{"compound": "CsRbBi2F8", "space_group": "P2/m, No. 10", "method": "DFT (PBEsol)", "remark": "doubtful", "electron effective mass [electron masses]": 1.29}
{"compound": "Hf3ZrS5Se3", "space_group": "Pm, No. 6", "system": "[100] axis strained uniaxially by +3%", "method": "PBE+D3(BJ)", "electron effective mass [electron masses]": 0.48}